First-principles data

At the r²SCAN+rVV10 level, the etch step *Zn + *OH + HF(g) → *Zn-F + H2O(g) (HF turning OH into H2O, with its F going to Zn; once the site has reacted with 1 HF) on amorphous InGaZnO4 at zero adsorbate coverage (lateral cell area of 1.16 nm²) (remark: one patch of a glass that a learned potential made; the saddle may be that of another motion) shows a zero-point correction to the activation barrier (from an intermediate) of 0.05 eV and a ZPE correction to E_TS (referenced to separated reactants) of 0.08 eV.

According to HSE06 hybrid DFT, a C dopant on an O site neighboring a Mg dopant on a Si site in alpha-quartz silica (charge 0, spin 1, about C1 symmetry, nucleus: O with 2 Si at 1.61 to 1.62 Å, 3.09 Å from the atom with the most spin) (remark: the ground state is unsure) has an oxygen-17 hyperfine interaction tensor eigenvalue closest to zero of -4.20 MHz, an oxygen-17 hyperfine interaction tensor eigenvalue with the middle absolute value of -4.23 MHz, a ¹⁷O HFC principal value A_ii (greatest in magnitude) of -7.32 MHz and a core correction A_1c to the ¹⁷O Fermi-contact hyperfine coupling of 0.54 MHz.

At the r2SCAN meta-GGA level, Al at the Rh/β-Si3N4 coincidence phase boundary, (111) plane of Rh against (0001) plane of β-Si3N4 (one solute per 1.56 nm² of interface, lattice-matched at 25:3 surface cells with a 30° twist, mismatch strain of 2% and 2% taken up by Si3N4) (remark: not checked against measurements; an idealized interface, with no sites tried inside the Si3N4; the host has moments that may be an artifact; includes a transfer of charge that parted faces wouldn't have) shows a ΔE_seg (free surface) for a solute moving from a bulk Rh substitutional site onto the Si3N4 fracture surface, negative if bound of 2.05 eV.

At the RPBE on r²SCAN geometries level, an extra Si atom in amorphous Ti37Al27C36 (relaxed from the largest voids, mean over sites) (remark: the same calculation in r2SCAN missed its lab check; a learned potential made the glass; single hops understate the barrier to diffusion) shows an energy barrier of the most facile single hop of 1.18 eV and a solution energy at the transition state of the lowest-barrier hop (bulk Si reference) of 1.34 eV.

According to transition-state theory on CCSD(T)//PBE0-D3(BJ), the gas-phase reaction RuHF4 → RuF3 + HF (remark: not checked against measurements; a lower saddle may have been missed) has a log10 of the high-pressure-limit rate constant in s⁻¹ at 200 °C of 6.7, a log10 of the high-pressure-limit rate constant in s⁻¹ at 300 °C of 8.0 and a log10 of the high-pressure-limit rate constant in s⁻¹ at 400 °C of 8.9.

According to r²SCAN+rVV10 with PBEsol's Born charges and ε∞, Al-doped rutile TiO2 with 2 Al replacing Ti and 1 O vacancy per 16 formula units (lowest arrangement found, (100) film at 0% biaxial strain, space group Fmm2, the ideal rutile cell's axes, single domain at 0 K and fixed strain) (remark: this method missed its lab check; functionals give different space groups; the cell is polar, so this may be a frozen ferroelectric's response; undoped rutile TiO2 comes out much too soft) has a mean static dielectric constant ε_0 of 381, an out-of-plane static dielectric constant of 94.9, an ε_a(0) of 95.5, a static dielectric tensor component ε_bb of 95.5 and a total (ionic + electronic) dielectric constant in the c direction of 950.

According to DFT-LDA, Gd-substituted m-phase Hf0.5Zr0.5O2 (P21/c) with a Gd cation fraction of 6.25% and a compensating O-vacancy fraction of 1.56% (polar-phase (001) in-plane lattice, ε_∥ = -3%, this phase in its lowest-energy epitaxial orientation, single quasirandom Hf15Zr15Gd2O63 supercell) (remark: not checked against measurements) has a shortest pseudocubic lattice parameter of 4.865 Å, an intermediate pseudo-cubic cell parameter of 5.056 Å and a largest of the three pseudocubic cell lengths of 5.391 Å.

At the r2SCAN meta-GGA level, an In atom (bonded to 6 O; 3.67 Å from the defect) at an O vacancy (charge 0; the missing O was bonded to 2 In and 2 Zn; nearest metals Zn at 1.5 Å, In at 1.9 Å, In at 2.4 Å, Zn at 2.6 Å and Zn at 3.0 Å) in amorphous indium zinc oxide with an atomic In:Zn ratio of 1:3 (remark: such values missed their lab check, which had only other elements; a learned potential made the glass; it may ionize in a larger cell; includes a lasting rearrangement of the glass) shows a QCC C_Q for In-115 of 111 MHz and an asymmetry parameter of the nuclear quadrupole interaction of 0.73.

At the r²SCAN+rVV10 level, the band of the antisymmetric C-H stretch of CH3 bonded to N (mixed with the symmetric C-H stretch of CH3 bonded to C; the lower in wavenumber of 2 such; 2 modes per cell) at the reacting site after the step Hf(NEtMe)4 → Hf(NEtMe)3* + NEtMe* on bare β-Si3N4(0001) (1.5 nm² cell) (remark: such values missed their lab check in r2SCAN+rVV10; the product may have lower forms) shows an ω_harm (lowest mode of the band) of 2996 1/cm and a maximum harmonic wavenumber among the band's modes of 3017 1/cm.

At the transition-state theory on HSE06-D3(BJ)//r²SCAN+rVV10 level, aniline adsorbed on Si(100)-(2×1):H with one H per dimer atom (lateral cell area 1.18 nm², under 10 Pa of gas) (remark: not checked against measurements) shows a log10 of the equilibrium fractional coverage by the intact molecule at 250 °C, ignoring reactions of -8.2.

At the a mean-field microkinetic model on r²SCAN+rVV10//rev-vdW-DF2 (worse than guessing on published processes) level, thermal ALD of Rh on Rh(211) using Rh(acac)(CO)2 and Si2H6 (doses: 10 Pa for 2 s then 100 Pa for 10 s, with 5 s purges, acac: acetylacetonate) (remark: this model missed its lab check; every site acts as a step edge in the model; the precursor already loosens a ligand as it lands; the model has no sink for the precursor's carbon, so any that stays limits growth; saturation is unsure, as dense layers rebuild the surface; the slab's lower magnetic state isn't used; no growth of Rh, with solid SiC favoured; that may be false, as this functional puts deposition too far uphill) shows a net Rh growth per cycle at 200 °C of 0.00 atoms/nm².

According to rev-vdW-DF2, the Ru(10-10) slab with a single C-for-Ru substitution at 0.7 Å depth (C displaced from the lattice site after relaxation) has a C height above the topmost atoms of the clean surface of 0.25 Å, a distance of C from the ideal lattice position of 1.43 Å, a C–Ru NN distance of 1.92 Å, an AIM atomic charge q_C of -0.57 e and a max. host atom displacement of 0.26 Å.